First-principles data

formula & symmetry & system & functional & remark & surface energy [J/m2] \\
\hline
Sc3SeS2 (001) surface & Immm & 16.7 Å film & DFT-LDA & doubtful: it includes the strain energy of another functional's geometry & 1.48 \\
KGeNO (100) surface & Pca21 & 14.4 Å film & DFT-LDA & doubtful: it includes the strain energy of another functional's geometry & 1.01 \\
BaMgAsH (11-20) surface & P3m1 & 6.8 Å film & HSE06 hybrid DFT & - & 0.74 \\
LaIrIn2 (001) surface & Cmcm & 8.1 Å film & SevenNet-l3i5 (machine-learned potential) & - & 0.72 \\
CuIrS2 & R-3m & (11-20) surface, 14.3 Å film & HSE12s & doubtful: it includes the strain energy of another functional's geometry & 1.13 \\
Co4InO8 (001) surface & F-43m & 8.1 Å film & DFT (PBEsol) & - & 0.78 \\
KAuCl2 (11-20) surface & P63/mmc & 5.0 Å film & DFT (PBEsol) & - & 0.09 \\
MgCd4S2Te3 (11-20) surface & R3m & 6.6 Å film & PET-OMAD-S+D3(BJ) (machine-learned potential) & - & 0.51 \\
MnPt2Al (110) surface & P4/mmm & 8.0 Å film & HSE06 hybrid DFT & not the ground state; doubtful: it includes the strain energy of another functional's geometry & 1.66 \\
Ca6SeTe5 & C2/m & (010) surface, 6.6 Å film & r2SCAN meta-GGA & - & 0.71 \\
MoCo8 (001) surface & I4/mmm & 3.5 Å film & r2SCAN meta-GGA & doubtful: the cell isn't fully relaxed & 2.46 \\
CsSrBr3 & R-3 & (11-20) surface, 8.1 Å film & PET-OMAD-S+D3(BJ) (machine-learned potential) & - & 0.28 \\